| Formula | Symmetry | Method | Remark | Theoretical band gap [eV] | observed |
|---|---|---|---|---|---|
| C8H10N4NiO6S2 | P-1 | r²SCAN+rVV10 | - | 2.20 | - |
| C2H12Cl6N6Sn | C2/c | DFT-HSE06 | - | 4.13 | - |
| AcMn2H6 | P6/mmm | DFT-HSE06 | - | 0.00 | - |
| RaSe3 | P-421m | DFT-HSE06 | - | 1.93 | - |
| SrFeNpO5 | C2/c | DFT-HSE06 | - | 1.38 | - |
| Mn3CrS8 | R-3m | DFT-HSE06 | - | 0.00 | - |
| Zr4Ni3As8 | P-4m2 | DFT-r2SCAN | - | 0.00 | - |
| CaAu2Ge | Pnma | DFT-r2SCAN | - | 0.00 | - |
| Ru4Al3Si | P4/mmm | DFT-r2SCAN | - | 0.00 | - |
| Cs2TmTe3O12 | R-3m | DFT-HSE06 | 4f levels left out | 0.00 | - |
| ZnSnO3 | Pnma | DFT-r2SCAN | - | 2.03 | ZnSnO3 (phase not stated): band gap 3.5 eV (1e+20 carriers per cm³) |
| ScRuSb | P-62m | DFT-r2SCAN | - | 0.00 | - |
| C12H11ClN2O | P21 | DFT-HSE06 | - | 4.21 | - |
| Co3(AsO4)2 | P21/c | DFT-HSE06 | - | 3.56 | - |
| CsCeCo2Cl8 | R-3 | DFT-HSE06 | - | 4.21 | - |
| Sc4As3Se | Pm-3m | DFT-r2SCAN | - | 0.00 | - |